Computed values

Ba(C2H7O7P2)(H2O)6⁺ (aq) (dodecahedral, singlet, ligand bound by 2 phosphoryl O, protonated at alcohol O and phosphoryl O ×3; ligand, in any protonation state: 1-hydroxyethane-1,1-diphosphonate) was studied in B3LYP-D4/C-PCM with 12 explicit outer waters, where its average bond distance between Ba and the phosphoryl O of the ligand equals 2.721 angstrom, its average Ba–OH₂ bond length equals 2.863 angstrom, its count of donated hydrogen bonds to outer-sphere water equals 9 and its total number of HBs accepted from the outer solvating waters equals 8.